Simulation summary

## reaction MoCpN* → Mo(Cp)* + N* on Mo(111)
RPBE//rev-vdW-DF2 results
activation barrier from the adsorbed reactant: 0.76 eV

## the reaction Ru(tmm)(CO)3* → Ru(tmm)(CO)2* + CO* on Ru(0001) precovered with 1.9 tmm per nm², 1.59 nm² cell, tmm: trimethylenemethane
rev-vdW-DF2 results
remark: this method missed its lab check on clean surfaces' barriers
activation barrier from the adsorbed reactant: 0.11 eV
energy of the transition state relative to the gas-phase reactant: -3.09 eV